Calculated properties

shorted FeCAP made of (001)-oriented Pca21 Hf0.5Zr0.5O2 and Mo(110) electrodes, 8 cation planes thick, ordered alloy, bcc Mo strained to fit the film, abrupt single-domain model, polarization counted from cubic fluorite, with 1/2 O removed for each outermost cation at its top interface, polarized away from the top interface by LDA on r²SCAN+rVV10 geometries (remark: not checked against measurements; includes any change in the interface's reconstruction) -> ΔE vs. stoichiometric interface (ref. O2, 0 K, no correction) 4.67 eV per O removed
shorted FeCAP made of (001)-oriented Pca21 Hf0.5Zr0.5O2 and W(110) electrodes, 8 cation planes thick, ordered alloy, bcc W strained to fit the film, abrupt single-domain model, polarization counted from cubic fluorite, with 1/6 O removed for each outermost cation at its top interface, polarized toward the top interface by RPBE on r²SCAN+rVV10 geometries (remark: not checked against measurements; includes any change in the interface's reconstruction) -> ΔE vs. stoichiometric interface (ref. O2, 0 K, no correction) 3.95 eV per O removed